| crystal | space group | system | functional | remark | electron affinity χ [eV] | lab value |
|---|---|---|---|---|---|---|
| Ge3SSeTe | P3m1 | (11-20) surface, 5.9 Å film | LDA | - | 4.4 | - |
| phenacite-type germanium nitride | - | (0001) surface plane, 4.6 Å film | PBEsol | - | 5.7 | - |
| Ga2AlAs3 | Imm2 | (100) surface, 10.1 Å film | PBE+D3(BJ) | - | 4.2 | - |
| alpha-tin monosulfide | - | (010) surface plane, 4.0 Å film | revPBE | - | 3.7 | SnS (Pnma): electron affinity = 3.65 eV (single crystal, 300 K, XPS and IPES) |
| BaHfO2 | R3m | (11-20) surface, 5.5 Å film | PBE | - | 2.2 | - |
| Sn2ZrPtTe2S2Se4 | - | sheet | optB88-vdW | doubtful | 5.0 | - |
| GeO₄Si | #14 | (001) surface plane, 7.1 Å film | SCAN | - | 4.0 | - |
| AsGe₅P₅Si | - | nanosheet | PBEsol | doubtful | 4.0 | - |
| Mo2SSe3 | Pmn21 | sheet, 1 layer | r²SCAN+D3(BJ) | doubtful | 4.2 | - |
| ferroelectric orthorhombic zirconia | - | (100) surface plane, 5.3 Å film | optB88-vdW | - | 3.6 | ZrO2 (phase not stated): electron affinity = 2.5 eV |
| AlGaMgO₄ | #160 | (11-20) surface plane, 7.9 Å film | HSEsol | - | 3.1 | - |
| SnO | Pmn21 | sheet, 1 layer | PBEsol+D3 | - | 2.8 | SnO (P4/nmm): electron affinity = 3.8 eV (printed film about 4 nm thick, UPS) |